First-principles data

Formula & Case & Functional & Remark & E(heaped or upright) − E(flat-lying) [eV] \\
\hline
Zn_3/NiAl(110) (clean surface) & without surface reaction & r²SCAN+rVV10 & this method missed its lab check & 0.40 \\
Pd_3 supported on non-terminated Si(100) with a p(2×2) buckled-dimer structure & without surface reaction & r²SCAN+rVV10 & this method missed its lab check; may include a change of the surface itself; an atom lies within the surface; rests on an intact structure that is metastable against reacting with the surface; the flat form isn't level & 0.75 \\
supported Fe_2 cluster on NH$_{2}$- and NH-covered β-Si$_{3}$N$_{4}$(10-10) (4.5 and 4.5 per nm², respectively) & without surface reaction & rev-vdW-DF2 & the same calculation in r2SCAN+rVV10 missed its lab check; may include a change of the surface itself; an atom lies within the surface; the flat form isn't level & 0.06 \\